Relaxed structures from a DFT study of Al substituting for Sc at the coincidence interface of Al3Sc(111) with N-terminated wurtzite AlN(000-1)

They can include metastable forms and reference structures, such as a clean host or a free molecule. Learned potentials proposed many of the starting structures, and made any amorphous part.

A periodic cell (Al134N52Sc26), relaxed in r2SCAN with the first 42 atoms held:
212
Lattice="11.5584 0 0 -5.7792 10.0099 0 0.4357 -1.8215 26.6868" pbc="T T T"
Al 9.463 2.091 21.524
N 1.896 -0.734 21.646
N 5.02 0.044 21.645
N 8.093 0.797 21.587
N -0.288 1.554 21.588
N 5.932 3.157 21.632
N -2.54 3.924 21.591
N 0.586 4.606 21.641
N 3.678 5.422 21.628
N -1.651 6.96 21.646
N 4.521 8.515 21.634
N 2.839 2.342 21.706
N 6.767 6.238 21.708
N 1.432 7.695 21.701
Al 0.093 -0.245 22.242
Al 3.24 0.523 22.241
Al 6.345 1.363 22.238
Al 4.173 3.673 22.249
Al -1.172 5.153 22.244
Al 1.919 5.875 22.246
Al 4.947 6.727 22.242
Al -3.413 7.491 22.241
Al -0.34 8.261 22.237
Al 8.54 -0.987 22.253
Al 1.031 2.829 22.266
Al 7.252 4.425 22.26
Al 2.216 -0.417 24.783
Al 5.123 -0.433 24.786
Al 5.075 4.538 24.823
Al 2.209 4.629 24.821
Al -2.12 7.066 24.789
Al 3.72 7.064 24.816
Al 8.05 -0.421 24.884
Al 10.939 -0.405 24.853
Al 6.552 2.018 24.858
Al 0.74 2.106 24.886
Sc 3.612 2.074 24.883
Al 7.989 4.525 24.888
Al -0.712 4.599 24.859
Sc 6.587 7.032 24.88
Sc 0.801 7.121 24.885
Sc 9.444 2.069 24.973
Al 3.242 2.235 0.544
Al 4.679 4.729 0.527
Al 1.779 4.767 0.546
Al 6.114 7.225 0.547
Al 0.335 7.253 0.531
Al -1.108 9.748 0.543
Al 1.817 9.746 0.545
Al -3.981 9.757 0.541
Al 4.698 9.754 0.526
Sc 6.136 2.206 0.582
Al 9.038 2.232 0.582
Sc 0.373 2.266 0.583
Al 7.554 4.73 0.582
Al -1.103 4.766 0.582
Sc 3.238 7.249 0.586
Sc -2.574 7.257 0.588
Al 0.359 0.59 2.933
Sc 3.241 0.587 2.923
Al 6.136 0.579 2.935
Sc 9.032 0.578 2.925
Al 1.8 3.097 2.925
Al 4.688 3.083 2.928
Al 7.58 3.084 2.948
Sc 0.354 5.603 2.933
Al 3.238 5.598 2.937
Sc 6.121 5.59 2.93
Al -3.985 8.093 2.935
Al -1.099 8.097 2.945
Al 1.802 8.095 2.946
Al 4.686 8.088 2.938
Al -1.088 3.095 2.951
Al -2.541 5.597 2.958
Al 1.796 1.438 5.299
Al 4.697 1.438 5.29
Al 7.598 1.418 5.303
Al 10.469 1.427 5.312
Sc 3.24 3.944 5.285
Al 6.133 3.949 5.298
Sc 9.029 3.939 5.344
Al 0.361 3.953 5.316
Al -1.077 6.442 5.335
Al 1.8 6.446 5.331
Al 4.686 6.444 5.32
Al 7.574 6.443 5.321
Al -2.533 8.935 5.309
Sc 0.36 8.939 5.331
Al 3.245 8.937 5.322
Sc 6.134 8.937 5.299
Al 3.272 2.245 7.648
Sc 6.19 2.276 7.624
Al 1.839 -0.176 7.672
Al 4.647 -0.188 7.706
Al 7.554 -0.235 7.712
Al 10.478 -0.201 7.682
Sc 0.355 2.324 7.679
Al 9.038 2.279 7.71
Al -1.082 4.789 7.737
Al 1.837 4.769 7.72
Al 4.71 4.777 7.663
Al 7.585 4.79 7.714
Sc -2.551 7.274 7.709
Al 0.341 7.291 7.743
Sc 3.241 7.292 7.742
Al 6.143 7.325 7.711
Al 0.491 0.719 9.939
Al 4.73 2.97 9.858
Al 5.996 0.512 10.037
Al 2.058 3.026 10.033
Al -1.223 8.287 10.016
Sc 8.957 0.613 10.091
Al 7.605 3.123 10.053
Al -2.53 5.586 10.098
Al 3.32 5.563 10.059
Sc 6.189 5.696 10.118
Al 4.704 8.209 10.068
Al -3.998 8.376 10.069
Al -1.092 3.109 10.162
Sc 0.387 5.549 10.157
Al 1.677 8.131 10.235
Sc 3.223 0.566 11.918
Sc 0.132 -0.549 12.324
Al 6.432 1.677 12.326
Al 0.806 2.654 12.341
Sc 3.894 3.828 12.294
Al -0.389 7.62 12.337
Al 9.329 2.2 12.448
Al 2.029 6.187 12.423
Al 4.771 6.656 12.441
Al -3.29 7.251 12.357
Al 3.039 8.921 12.422
Al 7.38 4.385 12.454
Al -1.368 4.938 12.452
N 3.24 0.51 14.125
N 6.359 1.303 14.247
N -0.324 8.173 14.198
N 0.979 2.833 14.283
N 1.886 5.932 14.345
N -3.455 7.429 14.289
N 0.124 -0.254 14.396
N 9.442 2.053 14.374
N 4.092 3.62 14.36
N 7.221 4.393 14.389
N -1.214 5.112 14.379
N 4.998 6.689 14.385
N 2.767 9.009 14.355
Al 5.008 -0.003 14.718
Al 1.935 -0.76 14.807
Al 2.777 2.287 14.782
Al 5.874 3.104 14.835
Al 0.571 4.63 14.845
Al -1.672 6.918 14.835
Al 1.441 7.724 14.849
Al 8.11 0.78 14.863
Al -0.34 1.54 14.87
Al -2.562 3.848 14.891
Al 3.661 5.417 14.889
Al 6.765 6.181 14.868
Al 4.549 8.479 14.884
N 1.925 -0.758 16.722
N 5.006 0.007 16.663
N 2.782 2.298 16.702
N 5.89 3.094 16.743
N -1.658 6.953 16.736
N 1.43 7.72 16.747
N 8.113 0.795 16.791
N -0.334 1.565 16.796
N -2.551 3.859 16.815
N 0.578 4.628 16.752
N 3.665 5.41 16.785
N 6.783 6.194 16.767
N 4.548 8.485 16.781
Al 8.548 -1.023 17.291
Al 0.133 -0.257 17.257
Al 3.241 0.525 17.271
Al 6.313 1.302 17.265
Al 9.45 2.07 17.338
Al 1.033 2.839 17.281
Al 4.106 3.598 17.267
Al 7.209 4.396 17.283
Al -1.196 5.159 17.275
Al 1.888 5.926 17.3
Al 5.005 6.693 17.307
Al -3.434 7.462 17.295
Al -0.334 8.241 17.284
N 8.538 -1.032 19.191
N 0.137 -0.262 19.167
N 3.236 0.537 19.184
N 6.307 1.313 19.168
N 1.057 2.843 19.183
N 4.121 3.613 19.182
N 7.21 4.425 19.187
N -1.188 5.182 19.177
N 1.89 5.926 19.201
N 5.004 6.703 19.208
N -3.432 7.466 19.201
N -0.328 8.25 19.192
N 9.457 2.078 19.332
Al 1.909 -0.752 19.741
Al 4.999 0.028 19.747
Al 8.038 0.729 19.682
Al -0.216 1.528 19.679
Al 5.897 3.126 19.735
Al -2.57 3.985 19.678
Al 0.58 4.63 19.745
Al 3.673 5.412 19.731
Al -1.652 6.967 19.743
Al 4.549 8.494 19.737
Al 2.825 2.334 19.77
Al 6.769 6.216 19.771
Al 1.434 7.699 19.77

A periodic cell (Al134N52Sc26), relaxed in r2SCAN with the first 42 atoms held:
212
Lattice="11.5584 0 0 -5.7792 10.0099 0 0.4357 -1.8215 26.6868" pbc="T T T"
Al 9.463 2.091 21.524
N 1.896 -0.734 21.646
N 5.02 0.044 21.645
N 8.093 0.797 21.587
N -0.288 1.554 21.588
N 5.932 3.157 21.632
N -2.54 3.924 21.591
N 0.586 4.606 21.641
N 3.678 5.422 21.628
N -1.651 6.96 21.646
N 4.521 8.515 21.634
N 2.839 2.342 21.706
N 6.767 6.238 21.708
N 1.432 7.695 21.701
Al 0.093 -0.245 22.242
Al 3.24 0.523 22.241
Al 6.345 1.363 22.238
Al 4.173 3.673 22.249
Al -1.172 5.153 22.244
Al 1.919 5.875 22.246
Al 4.947 6.727 22.242
Al -3.413 7.491 22.241
Al -0.34 8.261 22.237
Al 8.54 -0.987 22.253
Al 1.031 2.829 22.266
Al 7.252 4.425 22.26
Al 2.216 -0.417 24.783
Al 5.123 -0.433 24.786
Al 5.075 4.538 24.823
Al 2.209 4.629 24.821
Al -2.12 7.066 24.789
Al 3.72 7.064 24.816
Al 8.05 -0.421 24.884
Al 10.939 -0.405 24.853
Al 6.552 2.018 24.858
Al 0.74 2.106 24.886
Sc 3.612 2.074 24.883
Al 7.989 4.525 24.888
Al -0.712 4.599 24.859
Sc 6.587 7.032 24.88
Sc 0.801 7.121 24.885
Sc 9.444 2.069 24.973
Al 3.217 2.215 0.544
Al 1.756 4.746 0.547
Al 4.656 4.71 0.531
Al 0.31 7.236 0.528
Al 6.087 7.206 0.545
Al -4.008 9.737 0.543
Al -1.133 9.73 0.541
Al 1.794 9.728 0.545
Al 4.672 9.734 0.526
Sc 0.348 2.247 0.584
Sc 6.108 2.189 0.584
Al 9.011 2.212 0.581
Al -1.128 4.746 0.584
Al 7.528 4.708 0.581
Sc -2.601 7.236 0.585
Sc 3.211 7.226 0.586
Al 6.087 0.548 2.934
Sc 8.982 0.542 2.93
Al 0.311 0.553 2.93
Sc 3.196 0.551 2.924
Al 4.642 3.045 2.943
Al 1.756 3.061 2.935
Sc 0.308 5.569 2.925
Al 3.193 5.559 2.947
Sc 6.075 5.551 2.933
Al -4.036 8.056 2.926
Al -1.144 8.062 2.933
Al 1.757 8.059 2.939
Al 4.638 8.051 2.936
Al 7.527 3.047 2.956
Al -1.135 3.058 2.95
Al -2.59 5.555 2.952
Al 1.729 1.384 5.29
Al 4.632 1.384 5.309
Al 7.516 1.373 5.318
Al 10.396 1.371 5.301
Al 0.296 3.906 5.306
Sc 3.181 3.886 5.331
Al 6.063 3.891 5.334
Sc 8.956 3.885 5.345
Al -1.148 6.388 5.311
Al 1.74 6.386 5.324
Al 4.621 6.382 5.33
Al 7.499 6.381 5.318
Al -2.599 8.883 5.3
Sc 0.296 8.889 5.297
Al 3.18 8.882 5.319
Sc 6.067 8.879 5.288
Sc 0.255 2.257 7.628
Al 1.741 -0.253 7.654
Al 4.556 -0.287 7.668
Al 7.465 -0.31 7.71
Al 10.389 -0.276 7.668
Al 3.159 2.153 7.705
Sc 6.076 2.197 7.704
Al 8.938 2.206 7.714
Al -1.172 4.721 7.713
Al 1.747 4.693 7.711
Al 4.618 4.695 7.745
Al 7.493 4.711 7.738
Sc -2.649 7.189 7.681
Al 0.257 7.209 7.679
Sc 3.164 7.204 7.74
Al 6.052 7.248 7.723
Al 0.376 0.644 9.866
Al -1.331 8.112 9.938
Al 4.532 2.84 10.01
Al 1.879 2.971 10.038
Al -4.114 8.312 10.031
Al 5.846 0.398 10.069
Sc 8.85 0.542 10.121
Al -1.19 3.057 10.061
Al 7.522 3.052 10.092
Sc 0.309 5.486 10.091
Al 1.644 8.011 10.063
Al 4.622 8.137 10.062
Al 3.222 5.431 10.234
Al -2.606 5.542 10.166
Sc 6.103 5.601 10.161
Sc 3.228 0.537 11.918
Sc 0.059 -0.512 12.306
Al 0.656 2.725 12.327
Al 4.711 3.874 12.338
Al -3.166 7.403 12.325
Sc -0.041 8.434 12.311
Al 6.481 1.551 12.377
Al -1.246 4.979 12.441
Al 1.858 6.217 12.413
Al 4.729 6.702 12.423
Al 9.398 2.204 12.463
Al 7.51 4.362 12.453
Al 2.951 8.852 12.453
N 3.266 0.57 14.126
N 1.019 2.865 14.245
N 4.189 3.666 14.199
N 6.409 1.326 14.319
N 1.924 5.927 14.336
N 5.022 6.698 14.344
N -3.402 7.465 14.261
N 0.147 -0.24 14.381
N 9.476 2.073 14.401
N 7.289 4.426 14.378
N -1.176 5.167 14.364
N -0.294 8.269 14.372
N 2.81 9.024 14.406
Al 2.828 2.357 14.716
Al 1.962 -0.722 14.787
Al 5.019 0.071 14.806
Al 5.952 3.131 14.837
Al 0.604 4.651 14.839
Al 6.811 6.213 14.839
Al -1.619 6.973 14.845
Al 8.158 0.796 14.902
Al -0.299 1.559 14.86
Al -2.505 3.881 14.892
Al 3.691 5.418 14.853
Al 1.48 7.73 14.877
Al 4.581 8.491 14.89
N 1.952 -0.73 16.71
N 5.019 0.059 16.722
N 2.824 2.35 16.658
N 5.915 3.13 16.738
N 0.597 4.644 16.747
N 6.81 6.221 16.744
N 8.145 0.811 16.823
N -0.297 1.582 16.789
N -2.52 3.88 16.816
N 3.696 5.413 16.755
N -1.643 6.969 16.751
N 1.468 7.722 16.773
N 4.583 8.493 16.783
Al 8.579 -1.015 17.298
Al 0.161 -0.241 17.256
Al 3.253 0.566 17.272
Al 6.341 1.334 17.28
Al 9.484 2.09 17.339
Al 1.065 2.861 17.269
Al 4.136 3.621 17.283
Al 7.241 4.426 17.278
Al -1.172 5.182 17.282
Al 1.917 5.931 17.299
Al 5.032 6.701 17.3
Al -3.411 7.487 17.291
Al -0.311 8.262 17.271
N 8.556 -1.025 19.197
N 0.149 -0.251 19.166
N 3.239 0.559 19.185
N 6.324 1.334 19.178
N 1.075 2.853 19.176
N 4.136 3.624 19.187
N 7.226 4.441 19.183
N -1.171 5.193 19.182
N 1.909 5.928 19.201
N 5.017 6.707 19.202
N -3.422 7.481 19.2
N -0.314 8.262 19.19
N 9.475 2.09 19.334
Al 1.918 -0.739 19.741
Al 5.009 0.041 19.74
Al 8.053 0.738 19.678
Al -0.203 1.539 19.679
Al 5.914 3.139 19.74
Al -2.554 3.995 19.68
Al 0.594 4.638 19.745
Al 3.686 5.421 19.737
Al -1.639 6.98 19.74
Al 4.562 8.501 19.736
Al 2.835 2.346 19.777
Al 6.782 6.227 19.772
Al 1.446 7.706 19.765

A periodic cell (Al134N52Sc26), relaxed in r2SCAN with the first 42 atoms held:
212
Lattice="11.5584 0 0 -5.7792 10.0099 0 0.4357 -1.8215 26.6868" pbc="T T T"
Al 9.463 2.091 21.524
N 1.896 -0.734 21.646
N 5.02 0.044 21.645
N 8.093 0.797 21.587
N -0.288 1.554 21.588
N 5.932 3.157 21.632
N -2.54 3.924 21.591
N 0.586 4.606 21.641
N 3.678 5.422 21.628
N -1.651 6.96 21.646
N 4.521 8.515 21.634
N 2.839 2.342 21.706
N 6.767 6.238 21.708
N 1.432 7.695 21.701
Al 0.093 -0.245 22.242
Al 3.24 0.523 22.241
Al 6.345 1.363 22.238
Al 4.173 3.673 22.249
Al -1.172 5.153 22.244
Al 1.919 5.875 22.246
Al 4.947 6.727 22.242
Al -3.413 7.491 22.241
Al -0.34 8.261 22.237
Al 8.54 -0.987 22.253
Al 1.031 2.829 22.266
Al 7.252 4.425 22.26
Al 2.216 -0.417 24.783
Al 5.123 -0.433 24.786
Al 5.075 4.538 24.823
Al 2.209 4.629 24.821
Al -2.12 7.066 24.789
Al 3.72 7.064 24.816
Al 8.05 -0.421 24.884
Al 10.939 -0.405 24.853
Al 6.552 2.018 24.858
Al 0.74 2.106 24.886
Sc 3.612 2.074 24.883
Al 7.989 4.525 24.888
Al -0.712 4.599 24.859
Sc 6.587 7.032 24.88
Sc 0.801 7.121 24.885
Sc 9.444 2.069 24.973
Al 3.247 2.201 0.542
Al 1.783 4.734 0.547
Al 4.685 4.697 0.528
Al 0.34 7.223 0.527
Al 6.118 7.195 0.546
Al -3.978 9.725 0.543
Al -1.102 9.716 0.543
Al 1.825 9.714 0.544
Al 4.702 9.723 0.529
Sc 0.379 2.231 0.586
Sc 6.141 2.176 0.581
Al 9.044 2.2 0.58
Al -1.097 4.732 0.583
Al 7.559 4.697 0.582
Sc -2.572 7.224 0.585
Sc 3.245 7.215 0.586
Al 0.368 0.532 2.944
Sc 3.252 0.529 2.923
Al 6.146 0.522 2.926
Sc 9.04 0.52 2.932
Al 1.808 3.033 2.933
Al 4.697 3.022 2.932
Al 7.589 3.024 2.95
Sc 0.366 5.543 2.93
Al 3.248 5.537 2.939
Sc 6.129 5.527 2.925
Al -3.982 8.035 2.935
Al -1.087 8.038 2.929
Al 1.815 8.036 2.936
Al 4.696 8.031 2.945
Al -1.075 3.03 2.957
Al -2.533 5.532 2.95
Al 7.609 1.337 5.315
Al 10.483 1.338 5.335
Al 1.81 1.353 5.308
Al 4.712 1.351 5.3
Sc 9.041 3.848 5.344
Al 0.378 3.856 5.319
Sc 3.259 3.856 5.296
Al 6.147 3.857 5.31
Al 7.574 6.348 5.306
Al -1.06 6.352 5.299
Al 1.821 6.357 5.321
Al 4.703 6.358 5.321
Al -2.518 8.851 5.291
Sc 0.382 8.859 5.287
Al 3.268 8.856 5.329
Sc 6.148 8.855 5.332
Sc -2.538 7.135 7.628
Al 7.579 -0.352 7.72
Al 1.881 -0.306 7.709
Al 4.673 -0.333 7.651
Al 10.509 -0.316 7.745
Al 3.293 2.122 7.667
Sc 0.382 2.197 7.708
Sc 6.202 2.154 7.677
Al 9.055 2.166 7.736
Al -1.056 4.67 7.714
Al 1.859 4.653 7.709
Al 4.731 4.66 7.679
Al 7.6 4.666 7.711
Al 0.368 7.168 7.666
Sc 3.281 7.18 7.739
Al 6.165 7.208 7.711
Al 4.742 2.834 9.932
Al -1.21 8.051 9.867
Al 5.959 0.328 10.03
Al 0.592 0.537 10.017
Al -3.974 8.184 10.031
Al 2.059 2.896 10.07
Al -1.087 3.02 10.099
Sc 0.426 5.428 10.119
Al -2.511 5.48 10.062
Al 3.341 5.459 10.064
Sc 6.196 5.565 10.088
Al 1.748 7.975 10.058
Sc 8.976 0.513 10.159
Al 7.602 3.01 10.158
Al 4.79 8.119 10.232
Sc 3.257 0.553 11.917
Al 11.174 0.15 12.349
Al 6.286 1.584 12.342
Sc 3.828 3.784 12.311
Al -3.154 7.234 12.31
Sc -0.032 8.357 12.293
Al 0.74 2.838 12.371
Al 7.406 4.449 12.438
Al 1.966 6.179 12.441
Al 4.79 6.546 12.411
Al 2.932 8.793 12.433
Al 9.342 2.331 12.457
Al -1.289 5.04 12.455
N 3.202 0.563 14.125
N 0.056 -0.18 14.219
N -3.45 7.482 14.222
N 6.35 1.354 14.288
N 0.972 2.895 14.31
N 5.007 6.733 14.337
N 8.57 -0.97 14.364
N 9.412 2.115 14.385
N 4.09 3.647 14.373
N 7.219 4.432 14.361
N -1.211 5.187 14.39
N 1.889 5.957 14.385
N -0.318 8.282 14.358
Al 1.875 -0.712 14.717
Al 4.972 0.076 14.785
Al 2.757 2.33 14.801
Al 5.876 3.15 14.845
Al 6.775 6.23 14.833
Al -1.656 6.999 14.834
Al 8.107 0.82 14.869
Al -0.363 1.612 14.86
Al -2.564 3.913 14.89
Al 0.565 4.686 14.873
Al 3.665 5.451 14.883
Al 1.453 7.752 14.882
Al 4.564 8.517 14.854
N 1.885 -0.718 16.662
N 4.981 0.07 16.709
N 2.772 2.336 16.714
N 6.785 6.229 16.739
N -1.677 6.994 16.743
N 8.108 0.822 16.797
N -0.341 1.587 16.78
N 5.893 3.136 16.751
N -2.555 3.897 16.814
N 0.568 4.664 16.774
N 3.674 5.445 16.782
N 1.443 7.749 16.774
N 4.565 8.521 16.753
Al 8.558 -0.994 17.29
Al 0.126 -0.225 17.271
Al 3.21 0.557 17.27
Al 6.309 1.342 17.277
Al 9.442 2.102 17.332
Al 1.022 2.872 17.283
Al 4.106 3.631 17.269
Al 7.209 4.435 17.284
Al -1.207 5.202 17.281
Al 1.893 5.954 17.306
Al 5.012 6.724 17.299
Al -3.447 7.504 17.277
Al -0.339 8.279 17.268
N 8.545 -1.014 19.19
N 0.133 -0.243 19.17
N 3.22 0.552 19.184
N 6.307 1.335 19.176
N 1.049 2.859 19.184
N 4.119 3.63 19.184
N 7.209 4.449 19.188
N -1.194 5.204 19.182
N 1.893 5.94 19.207
N 5.005 6.723 19.201
N -3.44 7.493 19.19
N -0.329 8.269 19.188
N 9.456 2.096 19.328
Al 1.904 -0.736 19.748
Al 4.994 0.043 19.74
Al 8.037 0.744 19.681
Al -0.22 1.546 19.683
Al 5.897 3.144 19.737
Al -2.571 4.002 19.681
Al 0.577 4.648 19.744
Al 3.674 5.428 19.732
Al -1.655 6.989 19.738
Al 4.548 8.508 19.741
Al 2.819 2.35 19.769
Al 6.769 6.236 19.772
Al 1.433 7.715 19.764

A periodic cell (Al134N52Sc26), relaxed in r2SCAN with the first 42 atoms held:
212
Lattice="11.5584 0 0 -5.7792 10.0099 0 0.4357 -1.8215 26.6868" pbc="T T T"
Al 9.463 2.091 21.524
N 1.896 -0.734 21.646
N 5.02 0.044 21.645
N 8.093 0.797 21.587
N -0.288 1.554 21.588
N 5.932 3.157 21.632
N -2.54 3.924 21.591
N 0.586 4.606 21.641
N 3.678 5.422 21.628
N -1.651 6.96 21.646
N 4.521 8.515 21.634
N 2.839 2.342 21.706
N 6.767 6.238 21.708
N 1.432 7.695 21.701
Al 0.093 -0.245 22.242
Al 3.24 0.523 22.241
Al 6.345 1.363 22.238
Al 4.173 3.673 22.249
Al -1.172 5.153 22.244
Al 1.919 5.875 22.246
Al 4.947 6.727 22.242
Al -3.413 7.491 22.241
Al -0.34 8.261 22.237
Al 8.54 -0.987 22.253
Al 1.031 2.829 22.266
Al 7.252 4.425 22.26
Al 2.216 -0.417 24.783
Al 5.123 -0.433 24.786
Al 5.075 4.538 24.823
Al 2.209 4.629 24.821
Al -2.12 7.066 24.789
Al 3.72 7.064 24.816
Al 8.05 -0.421 24.884
Al 10.939 -0.405 24.853
Al 6.552 2.018 24.858
Al 0.74 2.106 24.886
Sc 3.612 2.074 24.883
Al 7.989 4.525 24.888
Al -0.712 4.599 24.859
Sc 6.587 7.032 24.88
Sc 0.801 7.121 24.885
Sc 9.444 2.069 24.973
Al 3.234 2.216 0.537
Al 1.772 4.75 0.539
Al 4.673 4.712 0.522
Al 0.327 7.238 0.522
Al 6.105 7.209 0.539
Al -3.989 9.741 0.537
Al -1.116 9.732 0.537
Al 1.811 9.73 0.538
Al 4.69 9.738 0.521
Sc 0.366 2.249 0.578
Sc 6.128 2.191 0.576
Al 9.03 2.214 0.574
Al -1.109 4.75 0.576
Al 7.545 4.712 0.574
Sc -2.583 7.239 0.58
Sc 3.23 7.23 0.577
Al 6.122 0.55 2.92
Sc 9.017 0.548 2.916
Al 0.345 0.559 2.923
Sc 3.228 0.556 2.918
Al -1.1 3.063 2.941
Al 1.787 3.065 2.919
Al 4.674 3.051 2.922
Al 7.564 3.051 2.94
Al -2.557 5.563 2.942
Sc 0.341 5.573 2.916
Al 3.225 5.565 2.924
Sc 6.108 5.557 2.916
Al -4.003 8.063 2.92
Al -1.111 8.067 2.924
Al 1.789 8.065 2.924
Al 4.673 8.058 2.923
Al 1.777 1.395 5.285
Al 4.68 1.392 5.285
Al 7.572 1.376 5.293
Al 10.449 1.381 5.299
Al 0.345 3.907 5.294
Sc 3.226 3.896 5.278
Al 6.112 3.898 5.296
Sc 9.007 3.893 5.32
Al -1.099 6.396 5.297
Al 1.786 6.397 5.298
Al 4.667 6.398 5.296
Al 7.546 6.394 5.296
Al -2.553 8.891 5.286
Sc 0.343 8.897 5.281
Al 3.229 8.892 5.297
Sc 6.114 8.893 5.281
Sc 6.161 2.195 7.642
Sc 0.338 2.275 7.648
Sc -2.598 7.202 7.65
Al 4.613 -0.281 7.664
Al 7.527 -0.308 7.688
Al 10.437 -0.251 7.659
Al 1.811 -0.227 7.667
Al 3.256 2.173 7.659
Al 9.006 2.224 7.693
Al -1.109 4.724 7.694
Al 1.823 4.708 7.688
Al 4.704 4.723 7.654
Al 7.564 4.722 7.694
Al 0.32 7.202 7.656
Sc 3.227 7.227 7.696
Al 6.11 7.27 7.688
Al 0.382 0.656 9.879
Al 4.733 2.964 9.862
Al -1.221 8.054 9.877
Al 5.918 0.391 10.002
Al 2.024 2.973 10
Al -4.051 8.312 9.998
Sc 8.884 0.553 10.085
Al -1.132 3.054 10.096
Al 7.57 3.074 10.084
Al -2.54 5.537 10.099
Sc 0.394 5.458 10.08
Al 3.312 5.522 10.061
Sc 6.177 5.658 10.08
Al 1.708 8.006 10.057
Al 4.662 8.153 10.062
Sc 0.159 -0.55 12.302
Al 3.241 0.558 12.279
Al 6.299 1.631 12.319
Al 0.778 2.625 12.316
Sc 3.828 3.757 12.29
Al -3.127 7.388 12.299
Sc -0.052 8.455 12.29
Al 9.352 2.217 12.424
Al 7.403 4.411 12.416
Al -1.276 4.992 12.416
Al 1.93 6.202 12.409
Al 4.766 6.615 12.409
Al 2.991 8.866 12.421
N -3.42 7.471 14.243
N 3.24 0.547 14.268
N 6.357 1.333 14.273
N 0.994 2.844 14.266
N 7.235 4.416 14.345
N -1.196 5.161 14.345
N 0.134 -0.249 14.384
N 9.449 2.073 14.356
N 4.092 3.636 14.363
N 1.896 5.94 14.352
N 5.009 6.7 14.353
N -0.303 8.273 14.361
N 2.795 9.026 14.373
Al 1.932 -0.746 14.841
Al 5.011 0.06 14.842
Al 2.773 2.326 14.836
Al 5.884 3.137 14.83
Al 0.58 4.646 14.834
Al 6.792 6.211 14.829
Al -1.631 6.973 14.828
Al 8.12 0.803 14.861
Al -0.332 1.55 14.854
Al -2.543 3.88 14.858
Al 3.669 5.432 14.886
Al 1.464 7.737 14.879
Al 4.565 8.49 14.886
N 1.925 -0.747 16.746
N 5.011 0.052 16.747
N 2.783 2.33 16.739
N 5.902 3.123 16.742
N 0.579 4.641 16.746
N 6.798 6.214 16.739
N -1.657 6.968 16.741
N 8.122 0.812 16.794
N -0.327 1.577 16.787
N -2.541 3.878 16.791
N 3.678 5.428 16.783
N 1.453 7.728 16.773
N 4.562 8.495 16.782
Al 8.562 -1.009 17.295
Al 0.136 -0.243 17.266
Al 3.236 0.549 17.298
Al 6.33 1.336 17.288
Al 9.458 2.089 17.328
Al 1.028 2.858 17.291
Al 4.118 3.622 17.279
Al 7.224 4.419 17.274
Al -1.192 5.178 17.272
Al 1.898 5.934 17.303
Al 5.02 6.705 17.304
Al -3.425 7.472 17.301
Al -0.324 8.256 17.28
N 8.546 -1.022 19.195
N 0.137 -0.251 19.173
N 3.232 0.549 19.203
N 6.318 1.332 19.183
N 1.055 2.853 19.19
N 4.129 3.625 19.19
N 7.218 4.438 19.181
N -1.185 5.19 19.176
N 1.896 5.929 19.205
N 5.012 6.71 19.206
N -3.43 7.473 19.206
N -0.323 8.256 19.195
N 9.461 2.09 19.328
Al 1.909 -0.745 19.744
Al 5.004 0.037 19.743
Al 8.045 0.738 19.683
Al -0.216 1.538 19.682
Al 5.905 3.139 19.739
Al -2.565 3.993 19.68
Al 0.581 4.639 19.747
Al 3.679 5.42 19.733
Al -1.647 6.975 19.742
Al 4.553 8.501 19.738
Al 2.826 2.346 19.773
Al 6.775 6.223 19.775
Al 1.438 7.705 19.766
